| Formula | Symmetry | System | Method | Remark | Result |
|---|---|---|---|---|---|
| Al substituting for Co at the coincidence interface of Si-terminated CoSi2(111) with N-terminated WC-type TaN(0001) | - | one solute atom per 0.86 nm², matched at 7:12 surface cells, rotated by 10.9°, TaN strained by -2.2% and -2.2% | r2SCAN meta-GGA | this method missed its lab check; an idealized interface, with no sites tried inside the TaN; a lower structure may exist; the clean interface may be only metastable; the conductor would break within itself first; the fracture surfaces are metastable | change in Griffith work of interfacial separation per solute atom (Rice-Wang, negative if embrittling), solute on the CoSi2 fracture surface 0.47 eV; segregation-induced change in W_sep per unit area (solute staying on the CoSi2 fracture surface) 0.09 J/m² |
| bare molybdenum(110) versus amorphous SiO2, OH coverage 4.1 nm⁻² | - | initial uptake of MoO2Br2 after the inhibitor aniline (100 Pa; a layer with a one-molecule gap in each cell wherever it stays), precursor pressure at the surface 10 Pa | transition-state theory on optB88-vdW//r²SCAN+rVV10 (no better than guessing on published processes) | r2SCAN+rVV10 missed its lab check on sticking probabilities; first steps on ideal surfaces, not a film's selectivity; one patch of a glass that a learned potential made; the limits are for a further step that takes 1 s or no time; the slab has a lower form; this approach missed its lab check on selectivity; uptake on Mo(110) may be too high | lower bound on log10(r_uptake on Mo(110) / r_uptake on SiO2) at 250 °C 2.3; lower bound on log10(r_uptake on Mo(110) / r_uptake on SiO2) at 400 °C 2.9; lower bound on log10(r_uptake on Mo(110) / r_uptake on SiO2) at 550 °C 3.2; upper limit of log10(R_Mo(110)/R_SiO2) for uptake at 250 °C 5.2; upper limit of log10(R_Mo(110)/R_SiO2) for uptake at 400 °C 5.1; upper limit of log10(R_Mo(110)/R_SiO2) for uptake at 550 °C 5.1 |
| wurtzite-type AlN with Y substituting 8.33% of the cations in c-axis-oriented columns | - | no external stress, supercell composition Al44Y4N48 | HSE06 hybrid DFT | - | low-frequency dielectric constant for E ⊥ c, clamped cell 8.45; clamped static relative permittivity along the c axis 9.89 |
| gas-phase dissociative ionization e⁻ + WOCl4(NCMe) → WOCl4⁺ + MeCN + 2 e⁻ | - | NCMe: acetonitrile | r²SCAN-D4//ωB97X-D3(BJ) | not checked against measurements | 0 K thermochemical threshold energy 10.89 eV |
| MgO | Fm-3m | recoiling Mg atom, bonded to 6 O, 184-atom cell at 0 K, kicked along [-0.03 0.87 1], 41° from pointing at a bonded neighbour, on a line that passes 0.2 Å from the Mg atom 3.0 Å ahead | r²SCAN molecular dynamics | - | maximum kinetic energy of any atom other than the PKA at a recoil energy of 39.1 eV 19.8 eV; maximum kinetic energy of any atom other than the PKA at a recoil energy of 42.8 eV 23.2 eV |
| the gas-phase reaction MoO2F → MoO2 + F | - | - | a collision-limit estimate on PBE0-D3(BJ) with Lindemann falloff | not checked against measurements | log k upper limit (base 10, k in s⁻¹) at 300 °C and 100 Pa N2 -36.9 |
| sphalerite-structure Ga0.75Sc0.25N substituted with oxygen on 6.25% of the anion sites and compensating metal vacancies on 2.08% of the cation sites | - | relaxed lattice parameters and positions (zero stress), one Ga35Sc12N45O3 SQS, no configurational averaging | r²SCAN+rVV10 | - | ECN of Ga 4.0; d_mean(Ga), bond length 1.954 Å; ECN of Sc 4.0; d_mean(Sc), bond length 2.061 Å; ECN of N 3.9; d_mean(N), bond length 1.977 Å |
| the reaction CH3C(CH)NH2* → CH3C(C)NH2* + H* on Co(0001) | - | - | harmonic transition-state theory on RPBE//rev-vdW-DF2 | - | 200 °C forward rate constant, log10(k/s⁻¹) 8.5; 300 °C forward rate constant, log10(k/s⁻¹) 9.4; 400 °C forward rate constant, log10(k/s⁻¹) 10.0; log10 of the reverse rate constant in s⁻¹ at 300 °C, per site at unit coverages 8.2 |
| hydroxyl-terminated cubic bixbyite In2O3(111) carrying 3.4 bridging OH groups per nm², after 1.1 OH groups per nm² were each replaced by one Br | - | reaction OH(surface) + HBr(g) → Br(surface) + H2O(g), surface area of 1.78 nm² per cell | r²SCAN+rVV10 | not checked against measurements | coverage-averaged reaction energy, 0 → this coverage -1.27 eV; incremental reaction energy, averaged from 0.6 per nm² up to this coverage -1.25 eV |
| breakdown of Si2 already adsorbed on mixed aluminum/nickel-terminated NiAl(110) into 2 adsorbed silicon atoms | - | - | RPBE//rev-vdW-DF2 | the saddle has no imaginary mode on a rigid slab; the top lies below the separated reactants or products | transition-state energy relative to the adsorbed reactant 0.32 eV |
| isolated neutral P–Cr diatomic system | - | lowest-lying state found, measured from the free-atom dissociation limit | scalar-relativistic CCSD(T) | not checked against measurements; less sure, as one determinant describes the pair poorly | interaction energy ΔE_int at 1.1 Å 40.25 eV |
| TiN(111) capped by 1 ML O in the next-layer N positions, with one in three O bearing H | - | acetic acid adsorbed, surface cell area 0.93 nm², p = 10 Pa | transition-state theory on rev-vdW-DF2//r²SCAN+rVV10 | not checked against measurements | log10 θ_mol,eq (fractional, non-reactive) at 250 °C -4.9 |
| dysprosium-doped wurtzite AlN (25% of cation sites) | - | relaxed lattice parameters and positions (zero stress), one Al36Dy12N48 SQS, no configurational averaging | r²SCAN+rVV10 | - | longitudinal wave velocity along the c axis at constant electric displacement 7.59 km s⁻¹ |
| the aqueous cleavage of the Si-Si bond of SiH2(OH)-Si(OH)3 (a cluster model of silicon) by HF2⁻ | - | 3 further explicit waters, etchant at 1 mol/L, associative path | PBE0-D3(BJ)/SMD//B3LYP-D4 | this method missed its lab check; in ωB97M-V/SMD it lies below a neighboring minimum, so is no barrier from that side | TS4 Gibbs energy ΔG referenced to the separate reactants at 25 °C (transfer of hydrogen) 70.0 kJ/mol |
| gas-phase reaction WCl5 + Si(OH)(NH2)3 → W(OSi(NH2)3)Cl4 + HCl | - | second reactant: a molecular model of a silanol on nitride; surface modeled: silicon nitride | transition-state theory with Eckart tunneling on PBE0-D3(BJ)//ωB97X-D3(BJ) | not checked against measurements; overstated, as the saddle lies below the reactants; strong spin-orbit coupling is left out | base-10 logarithm of the limiting high-pressure rate constant k_∞ in cm³ molecule⁻¹ s⁻¹ at 100 °C -11.4; base-10 logarithm of the limiting high-pressure rate constant k_∞ in cm³ molecule⁻¹ s⁻¹ at 200 °C -12.3; base-10 logarithm of the limiting high-pressure rate constant k_∞ in cm³ molecule⁻¹ s⁻¹ at 300 °C -12.8; base-10 logarithm of the limiting high-pressure rate constant k_∞ in cm³ molecule⁻¹ s⁻¹ at 400 °C -13.1 |
| oxygen vacancy with 2 incorporated hydrogen atoms near the interface of amorphous SiO2 on amorphous InGaZnO4 | - | 2.2 Å deep in a-InGaZnO4, measured from interface 1 | HISS | one site in one model; shallow levels aren't counted; the passivant doesn't stay bonded at the defect; includes a wider rearrangement of the stack | stable defect charge from VBM to CBM of amorphous InGaZnO4 4 e |